Computed values

At the DFT (LDA) level, the Bi_{Si} defect in Ir₃Si (space group I4/mcm, tetragonal) (1 in 8) (remark: doubtful: it includes the strain energy of another functional's geometry) shows an energy of substitution of 4.15 eV. At the hybrid DFT (HSE06) level, the Pb_{In} defect in Cu₃In₂Pd₃ (space group Pmmm, orthorhombic) (1 in 8) shows an energy of substitution of 1.03 eV. At the DFT (PBEsol) level, Pd substituting for Ni in L10 NiCu (space group P4/mmm) (1 in 16) shows an energy of substitution of -0.12 eV. At the DFT (r2SCAN) level, the Zn_{Mg} defect in BaCaMg (space group I4mm, tetragonal) (1 in 9) shows an energy of substitution of -0.21 eV. At the SCAN+rVV10 level, the Cd_{Al} defect (site 2 of 3) in Al₃B₂P₅ (space group R3m, rhombohedral) (1 in 9) (remark: doubtful: it includes the strain energy of another functional's geometry) shows an energy of substitution of 2.30 eV. At the r2SCAN+D3(BJ)-ATM+SOC level, the Cl_{At} defect in AgAtCa₂O₆ (space group R3, rhombohedral) (1 in 4) (remark: doubtful: it includes the strain energy of another functional's geometry) shows an energy of substitution of 3.98 eV. According to SevenNet-l3i5 (machine-learned potential), the F_{O} defect (site 3 of 4) in Ge₂O₁₂Y₅ (space group C2/m, monoclinic) (1 in 24) has an energy of substitution of -3.51 eV. At the DFT (r2SCAN) level, the Sb_{Si} defect (next to 6 Ni and 2 Si) in Ni₃PtSi₄ (space group P2₁/m, monoclinic) (1 in 16) shows an energy of substitution of 1.36 eV. At the optPBE-vdW level, the Cd_{Ga} defect in C₂GaV₄ (space group Cmcm, orthorhombic) (1 in 6) (remark: doubtful: it includes the strain energy of another functional's geometry) shows an energy of substitution of 1.79 eV. At the DFT (r2SCAN) level, the O_{N} defect (next to 2 In and 4 Sc) in In₃N₆Sc₂Y (space group Pmmm, orthorhombic) (1 in 12) shows an energy of substitution of -2.50 eV. At the hybrid DFT (HSE06) level, the Ga_{Pb} defect in B₂O₆PbZr (space group R3̄, rhombohedral) (1 in 7) (remark: doubtful: it includes the strain energy of another functional's geometry) shows an energy of substitution of 2.11 eV. According to DFT (LDA), Ge substituting for Si in Zn2SnSiP4 (space group I-4) (1 in 5) (remark: doubtful: it includes the strain energy of another functional's geometry) has an energy of substitution of 0.43 eV. According to DFT (r2SCAN), Co substituting for Ni in Sr2NiCuSb2 (space group P-6m2) (1 in 4) (remark: doubtful) has an energy of substitution of 0.70 eV. At the optB88-vdW level, the Ti_{In} defect in InO₃Y (space group P6₃cm, hexagonal) (1 in 6) (remark: doubtful: it includes the strain energy of another functional's geometry) shows an energy of substitution of -3.58 eV. According to DFT (PBEsol), Ga substituting for Ge (4-fold site) in BaIrGe3 (space group I4mm) (1 in 15) has an energy of substitution of 0.25 eV. At the DFT (PBEsol) level, P substituting for S (next to 1 Ti and 2 Zr) in a sheet of Zr3TiS8 (1 in 24) (remark: doubtful) shows an energy of substitution of 2.49 eV. At the r2SCAN+rVV10 level, the Pt_{Ir} defect (site 2 of 2) in Al₂CrCuIr₂Zr₂ (space group P4̄m2, tetragonal) (1 in 8) (remark: doubtful: it includes the strain energy of another functional's geometry) shows an energy of substitution of -0.08 eV. At the DFT (PBEsol) level, vanadium replacing titanium in In₅Ti₂ (space group P4/mbm, tetragonal) (1 in 8) shows an energy of substitution of 0.90 eV. At the HSE06+D3(BJ) level, the Sb_{Mo} defect (site 3 of 4) in Mo₄Se₁₀Ta (space group P1, triclinic) (1 in 8) shows an energy of substitution of 3.83 eV. At the DFT (r2SCAN) level, S substituting for Se in Y3Se2 (space group P-3m1) (1 in 14) shows an energy of substitution of -0.50 eV. At the PET-MAD-S 1.6 (machine-learned potential) level, the Cl_{Se} defect in famatinite-type AsCu₃Se₄ (1 in 16) shows an energy of substitution of -0.73 eV. At the hybrid DFT (HSE06) level, the Fe_{Mo} defect (site 3 of 4) in ordered MoS₀.₅Se₁.₅ (space group Pmm2, orthorhombic) (1 in 8) (remark: doubtful: it includes the strain energy of another functional's geometry) shows an energy of substitution of 3.19 eV. According to DFT (PBEsol), Cl substituting for N (site 1 of 2) in gamma-Nb4N3 (space group I4/mmm) (1 in 15) has an energy of substitution of 4.21 eV. At the PET-OMat-S+D3(BJ) (machine-learned potential) level, Bi substituting for Se (site 1 of 3) in ZrSn3Se8 (space group P2/m) (1 in 16) shows an energy of substitution of 1.00 eV.